RPBE on rescaled rev-vdW-DF2 geometries predicts that substitutional Sb at the Si site 2.6 Å below the Si/Ti-terminated Ti5Si3(0001) surface (remark: the same calculation in rev-vdW-DF2 missed its lab check on pure metals) has an energy change on replacing one silicon atom with antimony drawn from gaseous SbH3 less 3/2 H2, the removed atom going to solid silicon of 0.04 eV and a segregation energy relative to the equivalent site 5.1 Å below the surface (negative if this site is favored) of -0.02 eV.